Computed values

rVV10 gives ScLiBr4 in No. 10 a V/N of 27.0 Å^3/atom.

Measurements on unstrained Ta2O5 (phase not stated) find a band gap of 3.9 eV. DD-RSH-CAM predicts that tantalum pentoxide in No. 65 (under biaxial strain of +0.8% in the (010) plane) has a calculated electronic band gap of 4.47 eV.

HSE06 gives In2Zn2CdO6 in No. 160 (under an applied pressure of 2.5 GPa) a volume change of -1.674 %.

PBEsol gives ordered Ga0.2Al0.8N in No. 44 a V/N of 10.7 Å^3/atom.

MACE-MPA-0 (machine-learned potential) gives InPtV6 in No. 200 a longitudinal wave velocity of the polycrystalline aggregate of 5.248 km/s, a transverse sound velocity v_t of the polycrystalline aggregate of 2.623 km/s and a Debye temperature derived from elastic moduli of 358.1 K.

ωB97X predicts that cadmium germanium nitride in No. 122 has a calculated electronic band gap of 6.84 eV.

PET-MAD-S 1.6 (machine-learned potential) gives TaTi6SiC4 in No. 187 a ΔH_f of -0.85 eV atom⁻¹.

r2SCAN gives AuCaSi in No. 129 a ΔH_f of -0.50 eV atom⁻¹.

optPBE-vdW gives Nb5Pd in Cmmm (-2% biaxial strain in the (010) plane) a DOS near E_F (about ±0.2 eV) of 0.927 states/eV per atom, a strain-induced change in total energy of 12.07 meV per atom and an average of the two in-plane principal stresses (tension taken as positive) of -5.080 GPa.

MACE-MPA-0 (machine-learned potential) predicts that BaSb2O6 in P4/mmm has a shear modulus (VRH average) of 76.67 GPa, a VRH Young's modulus of 193.6 GPa, a C11 of 277.5 GPa, a C12 of 43.62 GPa, a C13 of 85.29 GPa and a C33 of 238.2 GPa.

PET-OMat-S (machine-learned potential) predicts that Al4PAs2Sb in No. 115 (remark: without LO-TO splitting) has a highest-frequency Γ mode without LO–TO splitting of 406 cm⁻¹.

r2SCAN gives Zn2Cd2BeTe5 in No. 160 a lowest optical phonon frequency at Γ (imaginary shown as negative) of 23.25 cm⁻¹.

r2SCAN predicts that Bi2LaSb in No. 12 has a DOS near E_F (about ±0.4 eV) of 0.532 states/eV per atom.

PBEsol predicts that PdPt3Si2 in No. 21 has an electron-phonon resistivity at 300 K of 5.0 μΩ·cm.

r2SCAN gives SnHfO4 in No. 47 a lowest optical phonon frequency at Γ (imaginary shown as negative) of 64.46 cm⁻¹, an isotropic average of the lattice thermal conductivity tensor at 300 K of 27.25 W m-1 K-1 and an orientation-averaged phonon thermal conductivity at 300 K for isotopically pure material of 27.80 W m-1 K-1.

PET-MAD-S 1.6 (machine-learned potential) gives GaAg2SrGe in No. 44 a bulk elastic modulus of 61 GPa.

PBEsol+SOC predicts that Bi2Fe in No. 140 has a DOS near E_F (about ±0.2 eV) of 0.940 states/eV per atom, a largest single-site spin moment (m_max) of 2.461 Bohr magnetons and a maximum absolute m_orb over all atomic sites of 0.213 Bohr magnetons.

Measurements on Cu2O (Pn-3m) find a band gap of 2.17 eV (0 K, direct). HSE06 gives Cu2O in Pn-3m a calculated electronic band gap of 1.96 eV.

PBEsol gives Sr2GeSiN4 in No. 82 a hole eff. mass (directional harmonic avg.) of 1.289 m₀, a shear modulus (VRH average) of 65.89 GPa, a VRH Young's modulus of 168.5 GPa, a C11 of 288.1 GPa and a C12 of 74.81 GPa.

r2SCAN predicts that ordered In0.2Al0.8N in No. 166 has a conduction-band effective mass of 0.54 m₀.

r2SCAN gives InZrHf in No. 107 a V/N of 22.3 Å^3/atom.

PET-OMAD-S+D3(BJ) (machine-learned potential) predicts that MgRb2C2O6 in No. 166 has a lowest optical phonon frequency at Γ (imaginary shown as negative) of 81.88 cm⁻¹, an isotropic average of the lattice thermal conductivity tensor at 300 K of 1.930 W m-1 K-1, an in-plane (⊥ c) lattice thermal conductivity at 300 K of 2.298 W m-1 K-1, a lattice thermal conductivity parallel to c (300 K) of 1.192 W m-1 K-1 and an orientation-averaged phonon thermal conductivity at 300 K for isotopically pure material of 1.936 W m-1 K-1.

CAM-B3LYP predicts that silver zinc tin sulfide in No. 121 (under biaxial strain of +0.5% in the (001) plane) has a calculated minimum vertical band gap of 4.064 eV, a strain-induced change in total energy of 0.246 meV per atom and an average of the two in-plane principal stresses (tension taken as positive) of 0.334 GPa.

r2SCAN predicts that FeTa2 in No. 164 (under an applied pressure of 2.5 GPa) has a DOS near E_F (about ±0.2 eV) of 0.417 states/eV per atom.